bare (110) face of tungsten, reaction [C8H17S]* + HfCl4 → Cl* + [C8H17S]HfCl3* at a full inhibitor layer of 1-octanethiol (bound by OctSH → C8H17S* + ½ H2; 6.1 per nm²), less one molecule per cell,, 1.48 nm² periodic slab model by r2SCAN+rVV10 => Bader charge on the reacting W atom in the transition state 0.17 e, Bader charge on the reacting S atom in the transition state -0.66 e, Bader charge on the reacting Hf atom in the transition state 2.08 e, Bader charge on the reacting Cl atom in the transition state -0.66 e